Calculated properties

Mo-doped rutile GeO$_2$ (P42/mnm) with 4.17% of the Ge sites substituted (1.5×10²¹ cm⁻³), periodic array of neutral dopants, at the undoped r2SCAN lattice, no spin-orbit coupling by r²SCAN (remark: not checked against measurements) => band centre of the majority-spin Mo d states in the conduction band above the VBM 2.78 eV, majority-spin conduction-band Mo d level, bottom relative to E$_{VBM}$ 2.76 eV, upper band edge of the majority-channel Mo d states in the conduction band relative to the VBM 2.80 eV, electron filling of the spin-majority Mo d-derived level in the conduction band 0.0 %, Mo character of the majority spin Mo d-derived conduction-band level 76 %